DFT results

r2SCAN molecular dynamics predicts that the recoil ejection of O from the surface of initially bare cubic TaN(100), then modified (N replaced by O: 5.2 per nm²) (kick along the outward normal to the O atom, which has 2 O-Ta bonds to the surface and is outermost, 0.77 nm² cell at 0 K, one trajectory after a recoil of 9.127 eV) has an atomic-sphere magnetic moment of the O at t = 5.32 fs of 0.00 μB, an atomic-sphere magnetic moment of the O at t = 11.77 fs of 0.00 μB, an atomic-sphere magnetic moment of the O at t = 20.36 fs of 0.99 μB, an atomic-sphere magnetic moment of the O at t = 29.19 fs of 1.13 μB, an atomic-sphere magnetic moment of the O at t = 43.96 fs of 1.25 μB and an atomic-sphere magnetic moment of the O at t = 58.46 fs of 1.32 μB.
r2SCAN molecular dynamics gives the recoil ejection of O from the surface of fluorinated α-Al₂O₃(0001) slab with 15.3 nm⁻² bridging F (kick 25° from the outward normal at a random open azimuth to the O atom, which has 4 O-Al bonds to the surface and lies 2.07 Å below the highest atom, 1.37 nm² cell at 0 K, one trajectory after a recoil of 20.51 eV) an atomic-sphere magnetic moment of the O at t = 67.84 fs of 1.30 μB, an atomic-sphere magnetic moment of the O at t = 85.84 fs of 1.55 μB and an atomic-sphere magnetic moment of the O at t = 103.58 fs of 1.56 μB.
r2SCAN molecular dynamics predicts that the recoil ejection of O from the surface of clean Al(110) surface after addition of 1.1 O/nm² (kick along the outward normal to the O atom, which has 3 O-Al bonds to the surface and is outermost, 0.90 nm² cell at 0 K, one trajectory after a recoil of 9.075 eV) has an atomic-sphere magnetic moment of the O at t = 5.24 fs of 0.00 μB, an atomic-sphere magnetic moment of the O at t = 10.98 fs of 0.00 μB, an atomic-sphere magnetic moment of the O at t = 16.57 fs of 0.00 μB, an atomic-sphere magnetic moment of the O at t = 24.68 fs of 0.93 μB, an atomic-sphere magnetic moment of the O at t = 34.31 fs of 1.06 μB and an atomic-sphere magnetic moment of the O at t = 47.81 fs of 1.18 μB.
r2SCAN molecular dynamics predicts that the recoil ejection of O from the surface of initially bare Cu(111), then modified (added O: 6.1 per nm²) (kick along the outward normal to the O atom, which has 3 O-Cu bonds to the surface and is outermost, 0.66 nm² cell at 0 K, one trajectory after a recoil of 4.79 eV) has an atomic-sphere magnetic moment of the O at t = 7.44 fs of 0.00 μB, an atomic-sphere magnetic moment of the O at t = 17.3 fs of 0.95 μB, an atomic-sphere magnetic moment of the O at t = 31.3 fs of 1.25 μB, an atomic-sphere magnetic moment of the O at t = 49.21 fs of 1.41 μB and an atomic-sphere magnetic moment of the O at t = 76.21 fs of 1.48 μB.